Formula & Space group & System & Method & Remark & Result \\
\hline
α-TiNI & Pmmn & N vacancy & r2SCAN+rVV10 with HSE06 band edges & further charges may be stable & triple donor level (3+/2+) above E_v 0.29 eV; triple donor level (3+/2+) below E_c 0.26 eV; double donor level (2+/+) above E_v 0.38 eV; double donor level (2+/+) below E_c 0.16 eV \\
SrCa2Bi2 & P-3m1 & (10-11) surface, ending in Ca over Bi, from the bulk band edges & r2SCAN+rVV10 & - & EA 2.0 eV \\